DFT results

We ran HSE on ZnCu2SnTe3Se (Cm) and found that its mean atomic volume is 27.5 Å³/atom. We ran r²SCAN on HgTl2PbBr4 (C2/m) (-0.75% biaxial strain in the (010) plane) (remark: without LO-TO splitting) and found that its highest-frequency Γ mode without LO–TO splitting is 128 cm-1. We ran rSCAN on RuSi (Pnma, no. 62) (remark: doubtful: it includes the strain energy of another functional's geometry) and found that its relative energy E_rel vs. the CsCl-type polymorph is 51.66 meV atom⁻¹. We ran HSE on V₃CN₂ (Ima2, no. 46) and found that its calculated electronic band gap is 0.00 eV. When Mn₂NiSi (P4/mmm, no. 123) is calculated with PET-OMat-S (machine-learned potential), the mean atomic volume is 11.5 Å³/atom. When La4Pd2Zn3Ag3 (Fmm2) is calculated with SCAN+rVV10, the heat of formation is -0.54 eV atom⁻¹. We ran GGA-PBEsol on Sr2LiSi (Amm2) and found that its bulk modulus B_0 is 26 GPa. We ran HISS on La₂CoNiO₆ (R3̄, no. 148) and found that its mean atomic volume is 11.2 Å³/atom. We ran r²SCAN on Ba₄Y₃LuO₁₀ (Cm, no. 8) (-3% (010) biaxial strain, out-of-plane dimension fixed) (remark: without LO-TO splitting) and found that its highest-frequency Γ mode without LO–TO splitting is 722 cm-1. We ran LAK on Nb2Ag (I4/mmm) (remark: doubtful) and found that its average band velocity magnitude at E_F is 5.243 10⁵ m/s. We ran PBEsol+DMFT on TiSiS₄ (I4₁/amd, no. 141) and found that its maximum dynamically screened moment of a d shell in the paramagnetic state is 0.000 μ_B and its maximum instantaneous local moment of a d shell is 1.477 μ_B. We ran r²SCAN on ScNi₂B₂ (C2/c, no. 15) (lattice parameters set to YNi₂B₂ values) and found that its EPC constant λ is 0.577 and its electron mean free path (EMFP) at room temperature is 2.842 nm.